Computed values

Q: What does PET-OMAD-S+D3(BJ) (machine-learned potential) give for Hf2ZrTiS8 (P2/m) (+1.12% shear strain between [010] and [001])?
A: The energy relative to the unstrained structure is 0.165 meV atom⁻¹ and the tangential stress is 0.233 GPa.

Task: estimate the SevenNet-0 (machine-learned potential) result for La4Al3FeO12 (Im-3m, cubic) (+1.2% isotropic strain within the (001) plane).
Answer: energy relative to the unstrained structure 3.197 meV atom⁻¹ and average in-plane stress (tensile positive) 3.692 GPa

Task: estimate the PET-OMat-S (machine-learned potential) result for SrBiFeMnO6 (R3, rhombohedral) (-1.5% axial strain in the [0001] direction).
Answer: energy relative to the unstrained structure 1.702 meV atom⁻¹ and axial stress under uniaxial loading (tensile positive) -2.980 GPa

Task: estimate the PBE result for InVC2 (R3m) (+3% biaxial strain in the (11-20) plane).
Answer: energy relative to the unstrained structure 17.34 meV atom⁻¹ and average in-plane stress (tensile positive) 6.434 GPa

Q: What does PBEsol give for ordered In0.75Ga0.25As0.5Sb0.5 (Cm, monoclinic) (+1.2% isotropic strain within the (010) plane)?
A: The energy relative to the unstrained structure is 2.317 meV atom⁻¹ and the average in-plane stress (tensile positive) is 1.198 GPa.

Q: What does EAM (force field) give for Ag2CuAl2 (Immm) (+1% biaxial strain in the (001) plane, other dimensions held) (remark: doubtful: it relaxed to a cell whose proportions differ from the given one's by over 8%)?
A: The energy relative to the unstrained structure is 2.597 meV atom⁻¹ and the average in-plane stress (tensile positive) is 2.557 GPa.

Q: What does PET-OMat-S (machine-learned potential) give for a sheet of Ga6TeSe2S3 (-1.6% uniaxial strain along a shortest lattice vector)?
A: The energy relative to the unstrained structure is 1.466 meV atom⁻¹ and the σ2D (uniaxial, tensile positive) is -0.972 N/m.

Task: estimate the PET-OMat-S (machine-learned potential) result for ordered Mg0.5Zn0.25Cd0.25O (P-4m2, tetragonal) (uniaxial strain ∥ [110]: +2%, transverse dimensions constant).
Answer: energy relative to the unstrained structure 2.340 meV atom⁻¹ and axial stress under uniaxial loading (tensile positive) 2.759 GPa